formula; space group; case; functional; remark; top zone-centre optical mode [cm-1]
MgCaO₂; R3̄m; -1.6% (0001) biaxial strain; DFT-PBEsol; without LO-TO splitting; 526
RbKZnSn; P2₁/m; +1.2% (001) biaxial strain; hybrid DFT (HSE06); without LO-TO splitting; 229
Ta₃Rh₅; Cmmm; +1.6% (001) biaxial strain; MACE-MPA-0 (machine-learned potential); without LO-TO splitting; 186
hcp Au; P63/mmc; +1% uniaxial strain along [11-20]; DFT (r2SCAN); without LO-TO splitting; 134